DFT results

Li8Ag (space group I4/mmm, No. 139) | PET-OMAD-S (machine-learned potential) | Hill shear modulus 8.07 GPa | modulus of elasticity (Hill average) 21.11 GPa | elastic stiffness c11 33.51 GPa | elastic stiffness c12 6.35 GPa | elastic stiffness c13 14.90 GPa | elastic stiffness c33 25.58 GPa
Sr2AgSb (space group Fm-3m, No. 225) | GGA-PBEsol (remark: without LO-TO splitting) | top zone-centre optical mode 118 cm^-1
Cu6MgGe (space group Amm2, No. 38) | GGA-PBEsol | average DOS within approximately ±0.4 eV of the Fermi level 0.289 states/eV per atom | total-energy difference E − E(ordered P4/mmm) 3.804 meV/atom
Lu4CTe3 (space group Cmmm, No. 65) | GGA-PBEsol | cell volume per atom 24 Å3/atom
Mg2Cd8S6TeSe3 (space group Pm, No. 6), P = 4 GPa | GGA-PBEsol | cell volume per atom 25 Å3/atom
Ti2ZnGa3 (space group Cmmm, No. 65), -1.5% strain applied along the [100] axis | HSE | average DOS within approximately ±0.2 eV of the Fermi level 0.308 states/eV per atom
C5H6N2O5 (space group P-1, No. 2), biaxially strained by +1.2% in the (001) plane | HSE06+D3(BJ) | computed smallest valence-to-conduction band gap at the same k-point 3.739 eV | reciprocal of the direction-averaged inverse hole effective mass 2.065 mₑ
Sn3SSe5 (space group Cm) | rev-vdW-DF2 | cell volume per atom 26 Å3/atom